Simulation summary

Si(100)-2×1 surface saturated with H–Si–Si–OH dimers, all oriented the same way within a row, surface Si atom (bonded to O and 2 Si, and to O of the adsorbate; 1.4 Å below the adsorbate-free surface's top heavy atom) beside reacted acetylacetone (enol) (inserted into a surface Si-Si bond), coverage 0.85 per nm²
functional: HSE06 ΔSCF on r2SCAN+rVV10 geometries
remark: other products may be lower
core-level Si 2p3/2 binding energy (from the vacuum level of the adsorbate-free surface, calibrated to one measured line): 105.47 eV
core-level Si 2p3/2 binding-energy shift (relative to the substrate's own line): 1.79 eV

dehydrated amorphous SiO2 with strained, exposed Si sites and 1.4 free OH/nm², surface Si atom (bonded to 4 O, and to S of the adsorbate; 1.5 Å below the adsorbate-free surface's top heavy atom) beside intact adsorbed BuSH, coverage 0.69 per nm²
functional: r2SCAN ΔSCF on r2SCAN+rVV10 geometries
remark: its lab check passed, but had no case like this; one small patch, and a learned potential made the glass; the surface is metastable, as it has a lower form
core-level Si 2p3/2 binding energy (from the vacuum level of the adsorbate-free surface, calibrated to one measured line): 109.23 eV
core-level Si 2p3/2 binding-energy shift (relative to the substrate's own line): 0.42 eV
initial-state part of the Si 2p3/2 shift (relative to the substrate's own line): 0.87 eV
final-state (screening) part of the Si 2p3/2 shift (relative to the substrate's own line): -0.45 eV